{"compound": "Mn5Fe", "space_group": "Amm2", "method": "SevenNet-0 (machine-learned potential)", "GH [GPa]": 65.95, "VRH Young's modulus [GPa]": 182.4, "polycrystalline Poisson's ratio ν (Hill average)": 0.383, "longitudinal sound velocity vl (polycrystalline) [km s⁻¹]": 6.393, "transverse acoustic velocity vT in polycrystalline form [km s⁻¹]": 2.787, "Debye temperature (elastic) [K]": 424.3}
{"compound": "AmCl2", "space_group": "P21/c", "method": "r²SCAN", "GH [GPa]": 11.64, "VRH Young's modulus [GPa]": 29.81, "maximum atom-resolved spin moment [Bohr magnetons]": 6.558, "polycrystalline Poisson's ratio ν (Hill average)": 0.281, "longitudinal sound velocity vl (polycrystalline) [km s⁻¹]": 2.496, "transverse acoustic velocity vT in polycrystalline form [km s⁻¹]": 1.378}
{"compound": "C6H23N3NiO7Se", "space_group": "P-1", "method": "rVV10", "GH [GPa]": 7.37, "VRH Young's modulus [GPa]": 19.71, "maximum atom-resolved spin moment [Bohr magnetons]": 1.567, "polycrystalline Poisson's ratio ν (Hill average)": 0.338}
{"compound": "KHF2", "space_group": "R-3m", "method": "r²SCAN", "GH [GPa]": 3.87, "VRH Young's modulus [GPa]": 11.06, "polycrystalline Poisson's ratio ν (Hill average)": 0.428, "longitudinal sound velocity vl (polycrystalline) [km s⁻¹]": 4.016, "transverse acoustic velocity vT in polycrystalline form [km s⁻¹]": 1.421}
{"compound": "Li9Mg2ZnO3", "space_group": "P-3m1", "method": "MACE-MPA-0 (machine-learned potential)", "GH [GPa]": 26.40, "VRH Young's modulus [GPa]": 65.83, "stiffness matrix element C11 [GPa]": 83.50, "stiffness matrix element C12 [GPa]": 24.80, "stiffness matrix element C13 [GPa]": 21.59, "stiffness matrix element C33 [GPa]": 87.26}
{"compound": "Li2PbSnS2Se2", "space_group": "P-421m", "method": "PET-OMat-S (machine-learned potential)", "GH [GPa]": 12.11, "VRH Young's modulus [GPa]": 31.68, "ω_max(Γ) of the simulation cell [cm^-1]": 354.6, "total-energy difference E − E(ordered C2) [meV/atom]": -8.797, "polycrystalline Poisson's ratio ν (Hill average)": 0.308, "longitudinal sound velocity vl (polycrystalline) [km s⁻¹]": 3.125}
{"compound": "Ge2SeTe", "space_group": "P4/mmm", "method": "PBEsol", "GH [GPa]": 38.62, "VRH Young's modulus [GPa]": 92.72, "stiffness matrix element C11 [GPa]": 105.7, "stiffness matrix element C12 [GPa]": 50.60, "stiffness matrix element C13 [GPa]": -1.95, "stiffness matrix element C33 [GPa]": 159.6}
{"compound": "VPtAl", "space_group": "P63/mmc", "system": "constrained to the MnPtAl lattice", "method": "MACE-MPA-0 (machine-learned potential)", "GH [GPa]": 36.31, "VRH Young's modulus [GPa]": 100.0, "stiffness matrix element C11 [GPa]": 271.6, "stiffness matrix element C12 [GPa]": 161.4, "stiffness matrix element C13 [GPa]": 77.71, "stiffness matrix element C33 [GPa]": 150.0}